Ru(Me-amd) adsorbed on Ru/Si-terminated CsCl-type RuSi(110), Me-amd: N,N'-dimethylacetamidinate / rev-vdW-DF2 (remark: this method missed its lab check) / formation energy taking Ru(s), CH4(g), NH3(g) and H2(g) as the reference states: 4.72 eV
bare (110)-oriented molybdenum surface, C atom (bonded to 3 H and N; one of 3 alike) of intact adsorbed NMe3, coverage 0.89 × 10¹⁴ cm⁻² / RPBE ΔSCF on r²SCAN+rVV10 geometries (remark: its lab check passed, but had no case like this) / binding energy of the C 1s photoemission line (zero at the Fermi level, calibrated using one measured line): 285.77 eV
the reaction C6H6* → cyclo[CCHCHCHCHCH]* + H* on Si-terminated hexagonal MoSi2(10-11) / harmonic transition-state theory on optB88-vdW//rev-vdW-DF2 (remark: the same calculation in rev-vdW-DF2 missed its lab check on barriers) / log10 of the rate constant of the forward reaction in s⁻¹ at 200 °C: 1.6 / log10 of the rate constant of the forward reaction in s⁻¹ at 300 °C: 3.4 / log10 of the rate constant of the forward reaction in s⁻¹ at 400 °C: 4.7 / base-10 logarithm of the per-site reverse rate constant in s⁻¹ at 300 °C and unit coverages: 1.8 / log10 of the reactive sticking probability at 300 °C: -6.8
SiO2 (amorphous, 4.1 surface OH per nm²), Cl atom (in Cl2Ta; bonded to Ta; accepting an H bond from O) of the adsorbed product of the step O-H* + (O)2TaCl3* → (O)3TaCl2* + HCl (earlier: TaCl5 binds at O-H and loses Cl as HCl, then the grafted group loses Cl as HCl to another O-H), coverage 0.69 × 10¹⁴ cm⁻² / HSE06 ΔSCF on r²SCAN+rVV10 geometries (remark: its lab check passed, but had no case like this; one small patch, and a learned potential made the glass; the surface is metastable, as it has a lower form; the product may have lower forms) / Cl 2p3/2 core ionization energy (relative to the vacuum level of the surface with no adsorbate, calibrated using one experimental peak): 205.02 eV
anatase (titania), vacancy–fluorine complex (Va_{Ti}–F_{O}), charge -3, atom: F with 2 Ti at 1.96 to 1.97 Å, part of the defect / r²SCAN ΔSCF (remark: such values missed their lab check, which had only other elements) / F 1s BE shift referenced to the fluorine-on-oxygen defect with charge +1: -0.94 eV / initial-state component of the F 1s XPS chemical shift, referenced to fluorine substituting for oxygen in the +1 charge state: -0.93 eV / core-hole screening contribution to the F 1s binding-energy shift with respect to substitutional F_O with charge +1: -0.01 eV
initially clean GaN(10-10) with 2.0 adsorbed HF molecules per nm², reaction HF(g) → HF(surface, split or whole), A = 0.99 nm² per surface cell / r²SCAN+rVV10 (remark: not checked against measurements) / average ΔE of reaction over the coverage range from zero to the present coverage: -3.03 eV / coverage-averaged reaction energy, 1.0 nm⁻² → this coverage: -3.25 eV
a-Al2O3 with an OH site density of 7.2 sites/nm², reaction O-[C3H9Si]* + HfCl4 → O-HfCl3* + [C3H9Si]Cl at a full inhibitor layer of (dimethylamino)trimethylsilane (bound by SiMe3(NMe2) + H* → SiC3H9* + C2H7N; 2.7 per nm²), 1.11 nm² supercell, gas pressure 10 Pa / transition-state theory on rev-vdW-DF2//r²SCAN+rVV10 (remark: not checked against measurements; one patch of a glass that a learned potential made; the slab has a lower form; with estimated vibrations) / log10(net TOF / s⁻¹) at 150 °C, without competing reactions: -9.1 / log10(net TOF / s⁻¹) at 250 °C, without competing reactions: -7.7 / log10(net TOF / s⁻¹) at 350 °C, without competing reactions: -6.7
decomposition of chemisorbed or physisorbed CH3N to surface-bound CH2N and H on N/Ti-terminated TiN(100) / rev-vdW-DF2 (remark: this method missed its lab check) / ETS − EIS, with the adsorbed reactant as initial state: 1.01 eV
La3 N6 V2 (space group I4/mmm), crystal structure from r2SCAN / r2SCAN meta-GGA / Fermi velocity averaged over the Fermi surface: 4.34 ×10⁵ m/s
clean Si-Co-Si trilayer-terminated CoSi2(111), surface Co atom (bonded to H and 7 Si, and to Al of the adsorbate; 0.4 Å below the adsorbate-free surface's top heavy atom) beside reacted AlHMe2 (split into CH3Al (on Co and Si), H (on Co and Si) and CH3 (on Si)), coverage 0.91 × 10¹⁴ cm⁻² / r²SCAN on r²SCAN+rVV10 geometries (remark: other products may be lower) / ground-state QTAIM charge of Co: -0.91 e / final-state Bader charge of Co, including the core-hole charge: -0.64 e
a-HfO2 with an OH site density of 6.7 sites/nm², reaction O-H* + Ru(EtCp)2 → O-Ru(EtCp)* + EtCpH (Ru(EtCp)2 = bis(ethylcyclopentadienyl)ruthenium) at a full inhibitor layer of trimethoxy(propyl)silane (bound by Si(nPr)(OMe)3 + H* → SiC5H13O2* + CH4O; 2.5 per nm²), less one molecule per cell,, slab cell with a surface area of 1.19 nm² / r²SCAN+rVV10 (remark: a surface atom is drawn up, over an unknown barrier; an unconfirmed saddle; one patch of a glass that a learned potential made) / dTS(H–C), reacting atoms: 1.27 Å / dTS(Ru–O), reacting atoms: 2.06 Å / dTS(O–H), reacting atoms: 1.35 Å / shortest of 5 reacting Ru–C distances in the TS geometry: 2.23 Å / rTS(Ru–C), longest of 5 reacting contacts: 3.00 Å
gas-phase reaction Ru(dmae)3 → Ru(dmae)2 + dmae, dmae: 2-dimethylaminoethoxo / ωB97M(2)//PBE0-D3(BJ) (remark: not checked against measurements; a ground state's spin is unsure) / reaction enthalpy for bond cleavage at 298 K: 295.4 kJ/mol
reaction Ir(EtCp)(CO)* → Ir(CO)* + (EtCp)* on Ir(111) / r²SCAN+rVV10//rev-vdW-DF2 (remark: the same calculation in rev-vdW-DF2 missed its lab check) / ETS − EIS, with the adsorbed reactant as initial state: 0.67 eV
an isolated pair of neutral Na and In atoms, lowest electronic state found / scalar-relativistic r²SCAN / HOMO energy at 1.1 Å: -4.27 eV / HOMO energy at 1.2 Å: -4.01 eV / HOMO energy at 1.3 Å: -3.84 eV / HOMO energy at 1.4 Å: -3.71 eV / HOMO energy at 1.5 Å: -3.60 eV / HOMO energy at 1.6 Å: -3.50 eV
ZnCl + Cl⁻ channel of DEA to gaseous ZnCl2 / ωB97M-V//ωB97X-D3(BJ) (remark: not checked against measurements) / thermodynamic threshold energy at 0 K: 0.82 eV
hexagonal lanthanum(III) oxide (space group P-3m1), indium interstitial (In_{i}), lowest-energy state along the hop path / HSE06 hybrid DFT (remark: a rival form or path lies close; not checked against measurements) / lowest of the three principal elastic dipole components, charge +1, Fermi level pinned to the VBM (positive = lattice dilation): 14.6 eV / intermediate principal value of the elastic dipole tensor (positive = expansive) for charge state +1, Fermi level at the VBM: 18.0 eV / maximum eigenvalue of the elastic dipole tensor Pij for q = +1 and EF = E_VBM (positive = expansive): 23.2 eV
P21/c Hf0.5Zr0.5O2 co-doped with 12.5% V on the cation sublattice and 6.25% N on the anion sublattice, cell and ions relaxed to zero stress, single Hf14Zr14V4O60N4 SQS cell / DFT (PBEsol) / direction-averaged clamped-strain static permittivity: 22.6 / lowest principal low-frequency permittivity at constant strain, electronic plus ionic: 17.3 / middle principal static relative permittivity at fixed strain: 23.4 / largest eigenvalue of the static dielectric tensor at fixed strain: 27.0
H diffusion along the coincidence interface of Rh(111) with Ti-terminated TiN(111), matched at 16:13 surface cells, rotated by 13.9°, TiN strained by -0.4% and -0.4% / r2SCAN meta-GGA (remark: this method missed its lab check; an idealized interface) / E_segr vs the solute in its ground-state site in bulk Rh (<0 = bound): -0.32 eV
amorphous InGaZnO4 (cooled at 3 K/ps), H atom (of a hydroxyl; nearest O at 0.972 and 2.03 Å; its O has Zn at 1.97 Å (which has 4 O), Zn at 1.99 Å (5 O)) at interstitial H (charge +1; as a hydroxyl; nearest metals Zn at 2.4 Å, Zn at 2.5 Å, In at 2.7 Å, Ga at 2.7 Å and Zn at 2.8 Å) / LAK on r²SCAN geometries (remark: such values missed their lab check, which had only other elements; a learned potential made the glass; includes a lasting rearrangement of the glass) / electric quadrupole coupling constant C_Q of the ²H nucleus: 0.273 MHz / ηQ: 0.08
4H-silicon carbide, tungsten replacing silicon (W_{Si}), 4H, Si(k) site, q = +2 / DFT (PBEsol) (remark: from a small supercell, whose images affect the defect strongly) / separation between the tungsten atom and each of its 4 nearest carbon atoms: 1.96 Å / force constant k of the W–C stretch (4 nearest C atoms): 19.2 eV/Å²
bare (110) face of RuAl, Cr atom (bonded to 6 C, and to 2 Al of the surface) of intact adsorbed Cr(CO)6, coverage 1.00 × 10¹⁴ cm⁻² / PBEsol ΔSCF on r²SCAN+rVV10 geometries (remark: not checked against measurements; at best metastable, as a reacted form is lower; less sure for a transition metal in a compound) / work-function-corrected Cr 2p3/2 binding energy shift vs. Cr with 6 bonded C neighbours in Cr(CO)6 vapour (Φ of the adsorbate-free surface added): -2.88 eV
amorphous indium gallium zinc oxide with an atomic ratio of In:Ga:Zn = 2:1:1, In atom (bonded to 5 O; 3.95 Å from the defect) at an O vacancy holding two H (charge 0; as two H on metals; the missing O was bonded to 2 Ga and 1 Zn; nearest metals Ga at 1.9 Å, Zn at 1.9 Å, Ga at 2.2 Å, Ga at 2.8 Å and In at 3.6 Å) / HSE06 on r²SCAN geometries (remark: such values missed their lab check, which had only other elements; a learned potential made the glass; includes a lasting rearrangement of the glass) / ¹¹⁵In C_Q: 145 MHz
gaseous Ga2Cl4H2 in the saturated vapor over solid Ga2Cl4H2, molecular solid crystallizing in C2/c, primitive cell containing 2 formula units / r²SCAN-D4//rev-vdW-DF2 (remark: the same calculation in rev-vdW-DF2 missed its lab check on differences between like compounds; melting and decomposition are ignored; a very soft mode may overstate the entropy and pressure) / mole fraction at T(P_vap = 1 Torr): 1
gaseous HfCpBr2, name: dibromo(cyclopentadienyl)hafnium / binary-encounter-Bethe (BEB) theory on Hartree-Fock orbitals with an ωB97M-V threshold (remark: not checked against measurements; Hartree-Fock's electronic state may differ from DFT's) / maximum total electron-impact ionization cross section: 22.4 Å² / electron energy E_max at peak ionization cross section: 67 eV
the gas-phase dissociation InHF2 → InF2 + H / B2GP-PLYP-D3(BJ)//ωB97X-D3(BJ) (remark: not checked against measurements) / BDE at 0 K: 2.82 eV
Cu(Me-amd) adsorbed on Al-terminated θ-CuAl2(001), Me-amd: N,N'-dimethylacetamidinate / r²SCAN+rVV10//rev-vdW-DF2 (remark: the same calculation in rev-vdW-DF2 missed its lab check on binding energies; some starts fell apart, so it may be short-lived) / ΔG_ads (harmonic approximation, 200 °C, 10 Pa): -3.24 eV / ΔG_ads (harmonic approximation, 300 °C, 10 Pa): -2.93 eV / ΔG_ads (harmonic approximation, 400 °C, 10 Pa): -2.62 eV
decomposition of chemisorbed or physisorbed CH3CH2CH to surface-bound CH3CH2C and H on Al/Sc-terminated Al3Sc(111) / RPBE//rev-vdW-DF2 (remark: not checked against measurements) / energy change of the surface reaction, each species adsorbed on its own: 0.65 eV
wurtzite GaN with Sc on 16.7% of the cation sites, stress-free, one quasi-random Ga40Sc8N48 cell / r²SCAN+rVV10 / mass per unit volume: 5.614 g/cm3 / effective polar phonon wavenumber perpendicular to c: 548 cm-1 / c-axis effective polar phonon wavenumber: 503 cm-1
perovskite CaZrO3, (001) film at 0% biaxial strain, space group Pnma, pseudocubic axes a ≤ b, single domain at 0 K and fixed strain / DFT-LDA (remark: not checked against measurements) / large-signal out-of-plane permittivity over ±1 MV/cm: 27.9 / through-thickness polarization induced by a 1 MV/cm field: 2.38 μC cm⁻² / capacitive energy density at 1 MV/cm (E ⊥ film plane): 1.19 J/cm³
SiOC(CF3)(CHC(CF3)(O))* → hfac* + Si* on the Rh(211) surface, hfac: hexafluoroacetylacetonate / RPBE//rev-vdW-DF2 (remark: the barrier may be too low, as DFT didn't follow the whole path) / ETS − EIS, with the adsorbed reactant as initial state: 1.46 eV
α-TeO2 (space group P41212), Mg on Te's site / r²SCAN with HSE06 band edges (remark: a further charge may be stable) / most positive stable charge state: 0.00 e / q_min (lowest stable charge state): -2 e
solid Ir2(C14H18)(CO)4 (C14H18 has SMILES CC1=C(C)C2=C(C)C(C)=C(C)C2=C1C), molecular solid crystallizing in P21/c, primitive cell containing 4 formula units / r²SCAN-D4//rev-vdW-DF2 (remark: the same calculation in rev-vdW-DF2 missed its lab check on differences between like compounds) / sublimation energy at 0 K without ZPE: 123.7 kJ/mol / sublimation enthalpy at 298 K from the static energy with a −2RT correction: 118.8 kJ/mol / D4 dispersion contribution to the static sublimation energy: 76.6 kJ/mol